Li2CaMgN2 (space group P2_1/c) / a learned potential, on a structure that the potential relaxed and DFT didn't / MLIP-relaxed volume (no DFT relaxation): 12.17 Å³/atom / energy of formation ΔEf from a machine-learned interatomic potential at the geometry optimized with that potential rather than DFT: -0.700 eV/atom / ΔE_MLIP vs. competing phases (MLIP-relaxed, not DFT-relaxed): 49 meV/atom
Cr3ReB4 (space group Imm2) / DFT (PBE) / shear elastic modulus: 202 GPa / modulus of elasticity: 500 GPa